Simulation summary

With HSE, we obtain for a Ge vacancy defect near the (001) Ge/HfO2 interface (Ge side of interface 1 (upper Ge(001) face adjoining HfO2), depth 1.8 Å, site with 4 Ge neighbors) (remark: one site in one model; a metastable level; includes a wider rearrangement of the stack; not converged with the cell's size; this method missed its lab check) a vertical level above valence band of Ge (charge 0 to -1) of 0.21 eV, a relaxation energy after the vertical transition (charge 0 to -1) of 0.16 eV, a vertical level above valence band of Ge (charge -1 to 0) of -0.03 eV, a relaxation energy after the vertical transition (charge -1 to 0) of 0.09 eV and a mass-weighted displacement ΔQ between the charge states (0/-1) of 2.8 amu^½ Å.